crystal & space group & system & method & remark & result \\
\hline
orthorhombic CsBC$_7$ & Amm2, #38 & neutral B monovacancy, 36-site supercell & PBE+D3(BJ) & - & total magnetic moment per cell 1 μ_B; maximum local spin moment 0.220 μ_B \\
monoclinic HfO2 & P21/c & (010) surface, 10.3 Å film & GGA-PBEsol & - & mean NN distance 2.031 Å; film thickness (nucleus to nucleus) 9.361 Å; shortest interatomic distance d$_{min}$ 1.918 Å \\
orthorhombic Ba$_2$TiSnO$_6$ & Amm2, #38 & neutral Ba monovacancy, 30-site supercell & GGA-PBEsol & doubtful: the moment doesn't fit the electron count, so bands are partly filled on this k-mesh & total magnetic moment per cell 0.932 μ_B; maximum local spin moment 0.088 μ_B \\
orthorhombic SnPbGe$_2$ & Pmm2, #25 & In on the Sn site, 25% In doping & GGA-PBEsol & - & cell length a 4.099 Å; b 4.451 Å; c 6.515 Å; average nearest-neighbor distance at the 4-coordinate dopant site 2.763 Å; lattice volume change on a per-atom basis -1.124 % \\